Simulation summary

When a neutral Tb vacancy in La2TbAu2As4 (space group Cm) (Tb-rich) is calculated with r2SCAN meta-GGA, the defect formation energy is 5.71 eV.

When cubic BiB3S6 (space group Pa-3) is calculated with r2SCAN+rVV10, the energy of formation is -0.46 eV per atom.